First-principles data

[r2SCAN+rVV10] (010) YF₃ surface, top Y atom (originally bonded to 8 F) carrying 1 Me2amd (the surface has 1 F fewer; Me2amd = N,N'-dimethylacetamidinate), surface area of 1.66 nm² per cell: atomic charge of Y from Bader analysis = 2.37 e, Σq_Bader over the ligands = -0.64 e, outward relaxation of the Y atom = 0.05 Å, bond length from the Y atom to its nearest bonded surface atom = 2.26 Å, number of surface bonds retained by the Y atom = 7